Computed values

When the 3C-CSi (110) surface (H-terminated 7.7 Å slab) is calculated with PBE+D3(BJ) (remark: doubtful: it includes the strain energy of another functional's geometry), the surface formation energy with respect to the bulk and H2 molecules is 0.189 J m⁻². When the (001) surface of GeSi3 in P2/m (13.4 Å film, hydrogen-capped) is calculated with MACE-MPA-0 (machine-learned potential), the surface formation energy with respect to the bulk and H2 molecules is 0.114 J m⁻². When the Ge2Si3Sn (010) surface in Imm2 (H-terminated 8.1 Å slab) is calculated with MS2 (remark: doubtful: it includes the strain energy of another functional's geometry), the surface formation energy with respect to the bulk and H2 molecules is 0.130 J m⁻². We ran GGA-PBEsol on the GeSi (001) surface in C2/m (H-terminated 6.7 Å slab) and found that its surface formation energy with respect to the bulk and H2 molecules is 0.367 J m⁻². We ran GGA-PBE on the SiSn (010) surface in Imm2 (H-terminated 7.4 Å slab) and found that its surface formation energy with respect to the bulk and H2 molecules is 0.224 J m⁻². When the hexagonal-diamond Ge (10-11) surface (H-terminated 10.7 Å slab) is calculated with WC (remark: doubtful: it includes the strain energy of another functional's geometry), the surface formation energy with respect to the bulk and H2 molecules is 0.277 J m⁻². We ran PET-OMat-S (machine-learned potential) on the (11-20) surface of SnSi2 in P3m1 (4.1 Å film, hydrogen-capped) and found that its surface formation energy with respect to the bulk and H2 molecules is 0.102 J m⁻². When the (001) surface of diamond cubic Si in Fd-3m (10.9 Å film, hydrogen-capped) is calculated with SevenNet-l3i5 (machine-learned potential), the surface formation energy with respect to the bulk and H2 molecules is 0.470 J m⁻². When the GeSiSn2 (11-20) surface in R3m (H-terminated 8.6 Å slab) is calculated with r²SCAN (remark: doubtful: it includes the strain energy of another functional's geometry), the surface formation energy with respect to the bulk and H2 molecules is 0.366 J m⁻². When the (100) surface of Ge2Si in Pmn21 (7.8 Å film, hydrogen-capped) is calculated with LDA, the surface formation energy with respect to the bulk and H2 molecules is 0.228 J m⁻². We ran MACE-MPA-0 (machine-learned potential) on the (11-20) surface of Sn2SiGe3 in P3m1 (8.4 Å film, hydrogen-capped) and found that its surface formation energy with respect to the bulk and H2 molecules is 0.243 J m⁻². We ran PET-OMAD-S (machine-learned potential) on the (100) surface of SnSi3 in Pmn21 (4.0 Å film, hydrogen-capped) and found that its surface formation energy with respect to the bulk and H2 molecules is 0.190 J m⁻².